First-principles data

[HSE06-D3(BJ)//r2SCAN+rVV10 with a ωB97M-V cluster correction] SiO2 (amorphous, free surface OH: 1.4 nm⁻²), etch step (*O)2Si(OH)2 + H2O(g) + H2O(g) → (*O)Si(OH)3 + *OH + H2O(g) (H2O breaking the Si-O back bond, with a second H2O as the proton's relay; once the site has reacted with 1 H2O), initial coordination shell of the reacting Si: 4 O at 1.61, 1.63, 1.63 and 1.64 Å, scissile bond 1.61 Å, supercell area 1.45 nm² (remark: not checked against measurements; a better way to the gas may need less; one patch of a glass that a learned potential made; one site of one small amorphous model; the surface is metastable, as it has a lower form): desorption energy of the gas-phase product = 0.42 eV